Calculated properties

According to PW6B95-D3(BJ)//ωB97X-D3(BJ), the vapor-phase ligand metathesis of WF₆ with TiCl₄ giving WClF₅ and TiCl₃F (remark: not checked against measurements) has a ΔH_rxn at 298 K of 13.5 kJ/mol.
According to DFT (r2SCAN), an O atom (bonded to 2 In and 1 Ga; 2.91 Å from the defect) at an O vacancy holding two H (charge 0; as two H on metals; the missing O was bonded to 1 In and 2 Ga; nearest metals Ga at 1.9 Å, Ga at 2.0 Å, In at 2.3 Å, In at 3.2 Å and Ga at 3.2 Å) in a-InGaO (In:Ga = 3:1) (remark: not checked against measurements; a learned potential made the glass; with the core hole its sign may differ) has an initial-state contribution to the O 1s binding energy shift from the average over O atoms in the defect-free film of 0.36 eV and an initial-state chemical shift of the O 1s XPS binding energy from the same atom's defect-free value of 0.27 eV.
According to scalar-relativistic CCSD(T), an isolated neutral Pd–La atom pair (most stable electronic state found, E = 0 for the dissociated atoms) (remark: not checked against measurements) has an interaction energy ΔE_int at 2 Å of -1.999 eV and an interaction energy ΔE_int at 2.2 Å of -3.343 eV.
According to DFT (r2SCAN), a Ga dangling bond with two As and one O back-bond near the Al₂O₃/cation-terminated In₀.₅Ga₀.₅As(001) interface (0.5 Å into the In0.5Ga0.5As from interface 2, the lower cation-terminated (001) face of In0.5Ga0.5As against Al2O3, total charge 0, reaction: Ga-H + H2O → Ga-OH + H2) (remark: one path at one site in one model; an end point may not be fully relaxed; more than one step, with one saddle converged; the path dips below its end; the products have a lower arrangement; not checked against measurements) has a reverse barrier of 0.44 eV.
According to DD-r²SCAN, a Zn monovacancy in monoclinic InGaZnO₄ (P2/m, No. 10) (no cation disorder, net spin moment 0 μB in charge state 0 and 1 μB in charge state -1, charge state 0 being a metastable configuration) (remark: one charge is never the lowest (negative U); may be a broken-symmetry spin state; the carrier changes its orbital on the way; such barriers missed their lab check, and real ones can be far lower) has an Eb (Marcus), hole capture, q = -1 of 0.01 eV.
At the ωB97X-D3(BJ) level, gaseous MoSCl (name: chlorosulfidomolybdenum) shows a zero-point energy of 0.066 eV.
At the ωB97M-V/SMD//B3LYP-D4 level, the first intermediate in the aqueous cleavage of the Si-N bond of Si(NHSiH3)2F-NHSiH3 (a cluster model of silicon nitride) by HF with HCl (3 further explicit waters, etchant at 1 mol/L, its parts already together, associative path; at this point: adduct) shows a WBI(Si–N_leaving) of 0.51, an intrinsic atomic orbital (IAO) charge on the Si center of 1.83 e and a leaving-nitrogen IAO charge of -0.94 e.
According to PBEsol on r²SCAN geometries, the coherent twin boundary on (111) in InP (F-43m) (a rotation twin, under 3% tensile strain along the plane's normal, counting the work against that constant stress) (remark: not checked against measurements) has a planar fault energy of 7.3 mJ/m².
At the CCSD(T)//ωB97X-D3(BJ) level, the gas-phase dissociative ionization e⁻ + Si(vinyl)Cl2 → SiCl2⁺ + C2H3 + 2 e⁻ (remark: not checked against measurements) shows a thermochemical reaction threshold ΔE(0 K) of 11.97 eV.
According to r²SCAN-D4//ωB97X-D3(BJ), the appearance of H⁺ from gaseous IrHCl₃ under electron impact (co-products: IrCl₃ + 2 e⁻) (remark: not checked against measurements) has a thermochemical reaction threshold ΔE(0 K) of 16.27 eV.
At the hybrid DFT (HSE06) level, N_2O≡Si dangling bond near the Si(001)/Si₂N₂O interface (3.5 Å into the amorphous Si2N2O from interface 1, total charge 0, reaction: Si• + H2 → Si-H + H) (remark: one path at one site in one model; not checked against measurements) shows an EIS relative to neutral DB + H₂(g) of 0.65 eV, an energy at the top of the minimum-energy path relative to the unreacted neutral dangling bond and isolated H₂ of 0.89 eV, an EFS − E(DB⁰) − E(H₂, gas) of 0.81 eV and a ΔE_rxn (separated reactants → separated products) of 0.45 eV.
At the B2GP-PLYP-D3(BJ)//ωB97X-D3(BJ) level, the gas-phase ion-pair process e⁻ + InH(NH₂) → InH⁺ + NH₂⁻ + e⁻ (remark: not checked against measurements) shows a thermochemical reaction threshold ΔE(0 K) of 8.91 eV.
At the scalar-relativistic r²SCAN level, an isolated neutral Mn–Ru atom pair (spin treatment: unrestricted, state: lowest found) (remark: spin-contaminated, so the true ground state's may differ) shows a Nα − Nβ at R = 1.8 Å of 3 and a Nα − Nβ at R = 2 Å of 3.
At the DFT (r2SCAN) level, H in an interstitial position in zinc-blende CdTe (F-43m, No. 216) (charge +1, C3v symmetry, local vibrational mode: the 2nd highest of 2, a bend or wag of H across its bond to Te, 2-fold degenerate) shows a deuterium isotopic shift Δν in the harmonic approximation (D substituted for the defect H) of -87.9 cm⁻¹ and a harmonic H/D frequency ratio with the defect's H replaced by D of 1.386.
At the r²SCAN-D4/SMD//B3LYP-D4 level, aqueous-phase scission of the indium–nitrogen bond in In(OH)₂(H₂O)-NHIn(OH)₂(H₂O) (a molecular model for InN) by the F⁻ ion (3 additional explicit water molecules, 1 M etchant, pathway in which the metal first binds the incoming group) (remark: this method missed its lab check; the metal has fewer neighbors than in many solids, so may react far more easily than its film; the metal may hold too few waters; ωB97M-V's barriers on metals are below measured ones; forms with a further bridge, which can be much lower, were left out) shows an overall free-energy barrier ΔG‡ (25 °C, largest climb from the reactants or any earlier minimum) of 70.1 kJ/mol and a log10 of the pseudo-first-order Eyring rate constant per bond in s⁻¹ at 25 °C and 1 mol/L etchant of 0.5.
At the PBEsol ΔSCF on r²SCAN geometries level, an Au substitutional on Hf in m-HfO₂ (charge +1, atom: O with 1 Au at 1.98 Å and 2 Hf at 2.10 to 2.13 Å, 2.0 Å from the defect) (remark: such values missed their lab check; less sure, as charge may have moved towards the hole) shows an oxygen 1s core-electron binding energy minus its value at the same site in the defect-free lattice of 0.93 eV and an O 1s binding energy minus its site-averaged value in the defect-free lattice of 0.69 eV.
At the r²SCAN on r²SCAN+rVV10 geometries level, a surface Si atom (bonded to 4 O; 3.0 Å below the surface's top heavy atom; one of 4 alike) of NH₂-functionalized α-cristobalite SiO₂(101) (4.9 groups/nm²) (remark: one of several forms of this termination; the surface is metastable, as it has a lower form) shows a ground-state partial charge on Si from Bader analysis of 3.23 e and a Si Bader charge (core-hole state, incl. hole charge) of 3.52 e.
At the transition-state theory on optB88-vdW//r²SCAN+rVV10 (no better than guessing on published processes) level, the initial uptake of bis(cyclopentadienyl)dimethylhafnium with no inhibitor on natively oxidized Cu (modeled by Cu₂O(100), 5.6 μ-OH/nm²) vs amorphous SiO₂ (4.1 OH/nm²) (10 Pa precursor partial pressure) (remark: r2SCAN+rVV10 missed its lab check on sticking probabilities; first steps on ideal surfaces, not a film's selectivity; one patch of a glass that a learned potential made; the slab has a lower form; this approach missed its lab check on selectivity) shows a decimal log of the ratio of uptake rates on oxidized Cu and on SiO₂ at 150 °C of -0.8, a decimal log of the ratio of uptake rates on oxidized Cu and on SiO₂ at 250 °C of -1.8 and a decimal log of the ratio of uptake rates on oxidized Cu and on SiO₂ at 350 °C of -2.6.
According to r²SCAN+rVV10, the system of one Ar atom and a single unsupported 1H-WS₂ sheet without defects (activated complex for permeation) has a distance from the midplane of the sheet of 0.00 Å, a QTAIM charge of Ar of -0.17 e, a minimum guest-to-sheet argon–tungsten distance r_min of 2.24 Å, an enlargement of the opening, measured as the mean in-plane movement of the guest's nearest neighbours away from it of 0.41 Å, a maximum atomic displacement in the sheet of 0.41 Å and an energy penalty for distortion of the host sheet of 5.60 eV.
According to harmonic transition-state theory on RPBE//rev-vdW-DF2, the elementary step Mo(NH₃)Cl* → Mo(NH₂)Cl* + H* on β-Mo₂N(001) (Mo/N termination) has a log10(kf/s⁻¹) at 200 °C of 3.9, a log10(kf/s⁻¹) at 300 °C of 5.3 and a log10(kf/s⁻¹) at 400 °C of 6.2.
At the DFT (LDA) level, Mg-Hf co-doped wurtzite AlN with 16.7% Mg and 16.7% Hf on the cation sites ((0001) film, -1% biaxial strain, one Al₃₂Mg₈Hf₈N₄₈ SQS, single-domain) (remark: not checked against measurements) shows an elastic tensor component C11 of 315 GPa, an elastic tensor component C12 of 151 GPa, an elastic tensor component C13 of 128 GPa, an elastic tensor component C33 of 244 GPa and an elastic tensor component C44 of 89 GPa.
At the ωB97M-V//ωB97X-D3(BJ) level, the gas-phase dissociative ionization e⁻ + AsCl2Br → AsClBr⁺ + Cl + 2 e⁻ (remark: not checked against measurements) shows a thermochemical reaction threshold ΔE(0 K) of 11.62 eV.
At the unimolecular rate theory on PBE0-D3(BJ) level, gaseous MoBr4 (N₂ bath gas at 100 Pa, reactant at 10 Pa) (remark: the same calculation in ωB97M-V missed its lab check on main-group rates) shows an upper-limit log10 k_tot (k_tot in s⁻¹), single-step unimolecular dissociation, all channels, 100 °C of -22.2, an upper-limit log10 k_tot (k_tot in s⁻¹), single-step unimolecular dissociation, all channels, 200 °C of -14.4, an upper-limit log10 k_tot (k_tot in s⁻¹), single-step unimolecular dissociation, all channels, 300 °C of -9.6, an upper-limit log10 k_tot (k_tot in s⁻¹), single-step unimolecular dissociation, all channels, 400 °C of -6.3 and a minimum possible temperature for the overall single-step unimolecular decomposition rate to reach 0.01 s⁻¹ of 610 °C.
At the B3LYP-D4/C-PCM with 12 explicit outer waters level, the aqueous species In(C₄H₃O₄)(OH)(H₂O)₄⁺ (octahedral, singlet, ligand bound by 1 carboxyl O, protonated at carboxyl O; ligand, in any protonation state: maleate) shows an average In–O(carboxyl) bond length of 2.168 Å, an average In–O(hydroxide) bond length of 2.102 Å, an average indium–water bond length of 2.225 Å, a nHB donated to outer-shell waters of 8 and a number of HOH···solute hydrogen bonds from the outer waters of 5.
According to r²SCAN+rVV10, HfCl₄ on clean Si(111)-(2×2) with adatoms and rest atoms (intact molecule, surface coverage 0.65 nm^-2) (remark: partly dissociated, with a bond stretched by over 18%; at best metastable, as a reacted form is lower in r2SCAN+rVV10) has a shortest Hf(adsorbate)-Si(surface) bond length of 2.73 Å, a shortest Cl(adsorbate)-Si(surface) bond length of 2.25 Å and a largest-magnitude change in Hf-Cl bond length on adsorption (signed) of 0.419 Å.
At the transition-state theory on r²SCAN+rVV10 level, tricarbonyl(1,3-cyclohexadiene)ruthenium adsorbed on a full inhibitor layer of pyridine (bound by pyridine → C5H4N* + ½ H2; 4.5 per nm²) on bare (100) face of TiN (10 Pa gas pressure, 1.78 nm² cell) (remark: not checked against measurements; its electronic state is in doubt; with estimated vibrations) shows a log10 of the equilibrium fractional coverage by the intact molecule at 250 °C, ignoring reactions of -9.8.
At the RPBE level, F in an interstitial position in α-Al (at the lowest point of the migration energy curve) (remark: the same calculation in PBEsol missed its lab check) shows an elastic dipole P, with Pij = P δij (positive for expansion of the host) of 7.0 eV.
At the detailed balance with unit sticking on optB88-vdW//rev-vdW-DF2 level, SiI2 adsorbed on Si-terminated IrSi(011) (axes b < a < c) (remark: the same calculation in rev-vdW-DF2 missed its lab check on binding energies) shows a desorption rate constant at 200 °C, log10(k/s⁻¹) of -16.2, a desorption rate constant at 300 °C, log10(k/s⁻¹) of -10.4 and a desorption rate constant at 400 °C, log10(k/s⁻¹) of -6.3.
According to DFT (r2SCAN), the Al_Ru-H_i pair in hexagonal Ru (P6₃/mmc, No. 194) (96-site cell, d_pair = 3.28 Å, 3 host neighbors in common, CN(H–Ru) = 6) has a minimum H-Ru distance of 1.92 Å.
According to B2GP-PLYP-D3(BJ)//ωB97X-D3(BJ), the gas-phase dissociative electron attachment e⁻ + AlH(NMe2)2 → Al(NMe2)2 + H⁻ (remark: not checked against measurements) has a thermochemical reaction threshold ΔE(0 K) of 3.13 eV.
At the r²SCAN+rVV10 level, one Ar atom in organosilicate glass (SiCOH) with 25% of the bridging O atoms replaced by CH₂ (Si₃₂C₁₆O₄₈H₃₂ supercell) (at the saddle point in the ring of 8 Si, 2 C and 6 O atoms forming one cell's bottleneck, centered 1.72 Å from the closest atom of the undeformed glass, with a closest contact of 2.66 Å between Ar and H) (remark: the glass is a bond-switching model) shows a highest harmonic frequency of the guest (host atoms fixed) of 200 cm⁻¹ and a harmonic vibrational frequency of the guest's 2nd highest mode with the glass atoms frozen of 100 cm⁻¹.
According to HSE06 on r²SCAN+rVV10 geometries, wurtzite Zn0.67Mg0.33O with Y on 4.17% of the cation sites and compensating vacancies on 2.08% of the cation sites (stress-free, one quasi-random Zn29Mg16Y2O48 cell, uniform polarization reversal through the layered hexagonal structure) (remark: not checked against measurements) has a transition-state energy for polarization switching, relative to the initial polar state of 43.8 meV per formula unit.